Compound & Case & Method & Remark & Distortion energy of the surface on adsorption [eV] & Interaction term of the adsorption energy, with adsorbate and surface in their deformed geometries [eV] & Change in nonlocal dispersion energy on adsorption [eV] & ΔZPE_ads [eV] & Highest harmonic ν̃ of the adsorbate [cm-1] \\
\hline
atomic F adsorbed on α-cristobalite SiO2(101) with 4.9 OCH3 per nm² & coverage 0.61 per nm² & r²SCAN+rVV10 & distant slab atoms move, so it may depend on the cell's size; at best metastable, as a reacted form is lower in r2SCAN+rVV10 & 3.20 & -4.64 & -0.11 & 0.07 & 721 \\